| crystal | symmetry | functional | conduction-band effective mass [mₑ] |
|---|---|---|---|
| CIn<sub>4</sub>Cl<sub>6</sub>O | R3m | r2SCAN+rVV10 | 1.16 |